When the (10-11) surface of Cs3W2Cl9 (P63/mmc) (ending in Cl over Cs, from the bulk band edges) is calculated with HSE, the conduction band minimum below the vacuum level is 2.03 eV.

We ran HSE on the (100) face of gallium oxide GaO (P4<sub>1</sub>2<sub>1</sub>2, tetragonal) (GaO-terminated, with Ga beneath, from the bulk band edges) and found that its conduction band minimum below the vacuum level is 2.46 eV.

We ran r²SCAN on the (010) face of MgH<sub>2</sub>Se<sub>2</sub>O<sub>8</sub> (P2<sub>1</sub>/c, monoclinic) (terminated by a half-occupied layer of O, with Se, O, a half-occupied layer of O, O, H, Mg, H, O, 2 O, O, Se, Se, O, 2 O and O beneath, from the bulk band edges) and found that its conduction band minimum below the vacuum level is 5.74 eV.

We ran r²SCAN+U on the (100) face of aluminum tungsten oxide AlWO<sub>4</sub> (Cmmm, orthorhombic) (O-terminated, with AlWO<sub>2</sub> beneath, from the bulk band edges) and found that its conduction band minimum below the vacuum level is 5.74 eV.

We ran r²SCAN on the (112) surface of Ti2Pt2AlSb (I-42d) (ending in 2 Ti over Pt, from the bulk band edges) and found that its conduction band minimum below the vacuum level is 2.89 eV.

We ran r²SCAN on the (0001) face of sodium beryllium arsenide NaBeAs (P6<sub>3</sub>/mmc, hexagonal) (terminated by a half-occupied layer of Na, with BeAs beneath, from the bulk band edges) and found that its conduction band minimum below the vacuum level is 0.19 eV.

When the (001) face of ferropseudobrookite (Ti<sub>2</sub>FeO<sub>5</sub>) (O-terminated, with Ti beneath, from the bulk band edges) is calculated with HSE, the conduction band minimum below the vacuum level is 3.55 eV.

When the (10-11) face of hexagonal CrSi<sub>2</sub> (terminated by 2 Si, with Si beneath, from the bulk band edges) is calculated with r²SCAN, the conduction band minimum below the vacuum level is 4.27 eV.

We ran r²SCAN on the (001) face of CdCu<sub>2</sub>SiTe<sub>2</sub>S<sub>2</sub> (C2, monoclinic) (terminated by a half-occupied layer of Cd, with Te beneath, from the bulk band edges) and found that its conduction band minimum below the vacuum level is 3.71 eV.

When the (001) face of CoMgP<sub>4</sub>O<sub>12</sub> (C2/c, monoclinic) (terminated by 2 O, with O beneath, from the bulk band edges) is calculated with HSE, the conduction band minimum below the vacuum level is 4.31 eV.

When the (011) face of C<sub>7</sub>H<sub>6</sub>CuMo<sub>2</sub>N<sub>4</sub>O<sub>7</sub> (P-1, triclinic) (terminated by O (out of OH<sub>2</sub>), with 2 H (out of OH<sub>2</sub>) and N beneath, from the bulk band edges) is calculated with HSE, the conduction band minimum below the vacuum level is 4.99 eV.

When the (02-21) face of strontium calcium platinum oxide Sr<sub>7</sub>CaPt<sub>2</sub>O<sub>12</sub> (R32, rhombohedral) (O-terminated, with Sr<sub>2</sub>O (out of Sr<sub>2</sub>O<sub>2</sub>) and O beneath, from the bulk band edges) is calculated with HSE, the conduction band minimum below the vacuum level is 0.64 eV.

When the (40-1) surface of SnSe5 (C2/m) (ending in Se over Se, Se and Se, from the bulk band edges) is calculated with r²SCAN+rVV10, the conduction band minimum below the vacuum level is 5.55 eV.

When the (101) face of silver gallium aluminum sulfide Ag<sub>2</sub>GaAlS<sub>4</sub> (I-4, tetragonal) (S-terminated, with Al beneath, from the bulk band edges) is calculated with r²SCAN, the conduction band minimum below the vacuum level is 4.27 eV.

In the lab, BaSe (cubic, Fm-3m) shows an electron affinity of 0.95 eV (298 K). When the (110) face of barium selenide BaSe (Pm-3m, cubic) (BaSe-terminated, with BaSe beneath, from the bulk band edges) is calculated with r²SCAN+rVV10, the conduction band minimum below the vacuum level is 2.51 eV.

When the (0001) face of MgBa<sub>2</sub>C<sub>6</sub>O<sub>6</sub>N<sub>6</sub> (R-3, rhombohedral) (Ba-terminated, with C<sub>3</sub>O<sub>3</sub>N<sub>3</sub> beneath, from the bulk band edges) is calculated with HSE, the conduction band minimum below the vacuum level is 0.41 eV.